DFT results

the omega-phase Ti(11-20) surface (thickness t = 9.1 Å) was studied in LDA, where its calculated energy band gap equals 0.0 eV. Measurements on bulk Ti (P63/mmc) find a band gap of 0 eV (a metal, no gap).
WNbSi₄ (Cmmm, No. 65) was studied in GGA-PBEsol, where its density of states within about 0.2 eV of the Fermi energy equals 0.257 states/eV per atom.
A neutral Li antisite on the Be site in LiBe₂ (Fd-3m, No. 227) (48-site supercell) was studied in SCAN, where its density of states within about 0.4 eV of the Fermi energy equals 0.253 states/eV per atom.
the WTiO₅(100) surface (Pmn2₁, No. 31) (thickness t = 3.8 Å) was studied in LDA, where its VBM depth below vacuum equals 7.1 eV.
Within optB88-vdW, PdCo (Pmmm, No. 47) is found to have a magnetization M of 1.0 Bohr magnetons per atom. Experimentally, PdCo (phase not stated) has a saturation moment per atom of 1.16 μB.
Within BLYP, Fe4Co (I4/m) is found to have a density of states within about 0.2 eV of the Fermi energy of 0.523 states/eV per atom, a spin polarization ratio near the Fermi energy of -8.14 % and a largest on-site spin moment of 2.538 μ_B.
Within GGA-PBEsol, an In-for-Sn substitution in Sn₃TiS₈ (R-3m, No. 166) (1 out of 6) is found to have a calculated largest energy gap near the Fermi level of 0.465 eV and a calculated energy separation between the highest filled and lowest empty states of 0.000 eV.
the NiCoGeSi(010) surface (Pmc2₁, No. 26) (thickness t = 5.8 Å) was studied in vdW-DF2 (remark: doubtful: it includes the strain energy of another functional's geometry), where its surface energy equals 1.6 J/m^2.